{"formula": "Sr2Bi4Ti5O18", "sg": "Aea2", "xc": "r2SCAN, on the structure from HSE06, of the electrons alone, at long wavelengths", "refractive index in r2SCAN": 2.402, "birefringence in r2SCAN": 0.087}
{"formula": "ordered CdTe0.75Se0.25", "sg": "P-43m", "xc": "DD-r2SCANH with spin-orbit coupling", "theoretical band gap [eV]": 1.49}
{"formula": "BaSn2P2", "sg": "P4_2mc", "xc": "r2SCAN", "density [g/cm³]": 4.79, "energy above competing phases [meV/atom]": 58, "cohesive energy [eV/atom]": 3.62}
{"formula": "Ag2MgSiSeS3", "sg": "Cm", "xc": "r2SCAN", "lattice thermal conductivity along a at 300 K by the Boltzmann equation in r2SCAN [W/(m K)]": 0.83, "lattice thermal conductivity along b at 300 K by the Boltzmann equation in r2SCAN [W/(m K)]": 1.14, "lattice thermal conductivity along c at 300 K by the Boltzmann equation in r2SCAN [W/(m K)]": 0.75, "free path beyond which half of the heat is carried at 300 K by the Boltzmann equation in r2SCAN [nm]": 3.9, "mean lattice thermal conductivity with one isotope of each element at 300 K by the Boltzmann equation in r2SCAN [W/(m K)]": 0.89, "share of the heat-carrying phonons' scattering that is by four-phonon collisions at 300 K by the Boltzmann equation in r2SCAN [%]": 24.1}